Computed values

Within strained cells' levels (r²SCAN, without spin-orbit coupling), TlGaTe$_2$ (I4/mcm, #140) is found to have a deformation potential Ξ of the conduction band of 3.1 eV. Within strained cells' levels (r²SCAN, without spin-orbit coupling), Cu$_2$GaAlSe$_4$ (I$\bar{4}$, #82) is found to have a deformation potential Ξ of the conduction band of 6.5 eV. Within strained cells' levels (r²SCAN, without spin-orbit coupling), pyrite-type CdSe$_2$ is found to have a deformation potential Ξ of the conduction band of 2.5 eV. KNaMg$_2$Si$_4$O$_{10}$F$_2$ (C2/m, #12) was studied in strained cells' levels (r²SCAN, without spin-orbit coupling), where its deformation potential Ξ of the conduction band equals 5.2 eV.